{"formula": "isolated Mo atom on suspended defect-free single-layer 2H-MoS2, strained 4% biaxially in tension", "case": "as adsorbed", "xc": "r²SCAN+rVV10", "remark": "the spin state depends on the k-mesh", "Mo magnetic moment (Hirshfeld) [Bohr magnetons]": 3.56, "total magnetic moment [Bohr magnetons]": 4}
{"formula": "one Mo atom on free-standing graphene with a divacancy whose 4 rim atoms are replaced by N and O in turn", "case": "at the transition state for passing through", "xc": "r²SCAN+rVV10", "remark": "the spin state depends on the k-mesh", "Mo magnetic moment (Hirshfeld) [Bohr magnetons]": 3.16, "total magnetic moment [Bohr magnetons]": 4}